At the r2SCAN+rVV10 level, N2O on clean monoclinic ZrO2(-111) (undissociated, 0.75 molecules/nm²) shows a shortest O_ads–Zr_surf bond distance of 2.54 angstrom, a largest Δd(N-O) on adsorption of 0.011 angstrom and a largest change in N-N bond length on adsorption of -0.008 angstrom.